We ran HSE06 ΔSCF on r2SCAN+rVV10 geometries on a C atom (in C4H10AlO; bonded to H, O and 2 C) of the adsorbed product of the step O-H* + AlMe2(OiPr) → O-AlMe(OiPr)* + CH4 on a-HfO2 (6.7 OH/nm²) (at a coverage of 0.84/nm²) (remark: not checked against measurements; one small patch, and a learned potential made the glass; the product may have lower forms) and found that its carbon 1s core-electron binding energy shift (ΔCEBE) relative to C bonded to H, O and 2 C in gaseous (CH3)2AlOCH(CH3)2 is -0.76 eV.
When a C atom (in C2H6InO; bonded to 3 H and In) of the adsorbed product of the step O-InMe2* + H2O2 → O-InMe(OMe)* + H2O (earlier: InMe3 binds at O-H and loses Me as CH4) on hydroxylated bixbyite In2O3(111), with 3.4 bridging OH per nm² (coverage 0.56 per nm²) is calculated with PBEsol ΔSCF on r2SCAN+rVV10 geometries (remark: not checked against measurements; the product may have lower forms), the shift in carbon 1s binding energy from that of carbon bonded to 3 H and In in trimethylindium vapour is -0.65 eV.
When a C atom (bonded to 3 H and In; C-In 2.11 Å) of intact adsorbed InMe3 on F/AlN(0001) at θ = 0.75 F per surface Al (at a coverage of 1.00/nm²) is calculated with PBEsol ΔSCF on r2SCAN+rVV10 geometries (remark: not checked against measurements; the slab has an unscreened polarization field; partly dissociated, with a bond stretched by over 18%; at best metastable, as a reacted form is lower; a bond of the surface opens), the shift in carbon 1s binding energy from that of carbon bonded to 3 H and In in trimethylindium vapour is 1.28 eV.
We ran PBEsol ΔSCF on r2SCAN+rVV10 geometries on a C atom (bonded to H and 2 C, and to 2 Co of the surface) of intact adsorbed CoCp2 on pristine Co(0001) (at a coverage of 1.19/nm²) (remark: not checked against measurements; partly dissociated, with a bond stretched by over 18%; at best metastable, as a reacted form is lower) and found that its E_B(C 1s) + Φ(adsorbate-free surface) − E_B(C 1s of C bonded to 4 H in gas-phase CH4) is -1.10 eV.
When a C atom (in C2H6N; bonded to 3 H and N; one of 2 alike) of reacted Ta(NMe2)5 (split into C6H18N3Ta (on Si) and 2 × C2H6N (on Si)) on unpassivated silicon (100) in the p(2×2) tilted-dimer structure (at a coverage of 0.85/nm²) is calculated with HSE06 ΔSCF on r2SCAN+rVV10 geometries (remark: not checked against measurements; other products may be lower), the C 1s core-level shift referenced to C with 3 H neighbours and one N neighbour in Ta(NMe2)5 vapour is -0.28 eV.
We ran HSE06 ΔSCF on r2SCAN+rVV10 geometries on a C atom (in C6H18N3Zr; bonded to 3 H and N; one of 6 alike) of the adsorbed product of the step O-H* + Zr(NMe2)4 → O-Zr(NMe2)3* + HNMe2 on chlorinated α-phase Al2O3(0001) bearing 5.1 terminal chlorine (Cl) and 5.1 bridging OH groups per nm² (at a coverage of 0.73/nm²) (remark: not checked against measurements; the product may have lower forms) and found that its ΔE_B(C 1s) referenced to the mean of 8 C atoms bonded to 3 H and N in gas-phase TDMAZ is 1.51 eV.
When a C atom (in C8H8O2Ru; bonded to H, 2 C and Ru; one of 4 alike) of the adsorbed product of the step Ru(chd)(CO)3 → Ru(chd)(CO)2* + CO (chd = 1,3-cyclohexadiene) on α-cristobalite SiO2(101) surface with 4.9 single silanol groups per nm² (at a coverage of 0.61/nm²) is calculated with r2SCAN ΔSCF on r2SCAN+rVV10 geometries (remark: not checked against measurements; the product may have lower forms), the core-level C 1s binding-energy shift (relative to C bonded to H, 2 C and Ru in gaseous Ru(chd)(CO)3, C-C 1.43 to 1.51 Å, C-Ru 2.22 Å) is -0.32 eV, the initial-state part of the C 1s shift (relative to C bonded to H, 2 C and Ru in gaseous Ru(chd)(CO)3, C-C 1.43 to 1.51 Å, C-Ru 2.22 Å) is 0.11 eV and the final-state (screening) part of the C 1s shift (relative to C bonded to H, 2 C and Ru in gaseous Ru(chd)(CO)3, C-C 1.43 to 1.51 Å, C-Ru 2.22 Å) is -0.43 eV.
When a C atom (in C2H7OSn; bonded to 3 H and Sn; one of 2 alike) of the adsorbed product of the step O-SnMe3* + H2O → O-SnMe2(OH)* + CH4 (earlier: SnMe4 binds at O-H and loses Me as CH4) on a-InGaZnO4 (6.9 OH/nm²) (at a coverage of 0.86/nm²) is calculated with r2SCAN ΔSCF on r2SCAN+rVV10 geometries (remark: not checked against measurements; one small patch, and a learned potential made the glass; the surface is metastable, as it has a lower form; the product may have lower forms), the core-level C 1s binding-energy shift (relative to C bonded to 3 H and Sn in gaseous SnMe4) is -0.16 eV, the initial-state part of the C 1s shift (relative to C bonded to 3 H and Sn in gaseous SnMe4) is 0.93 eV and the final-state (screening) part of the C 1s shift (relative to C bonded to 3 H and Sn in gaseous SnMe4) is -1.09 eV.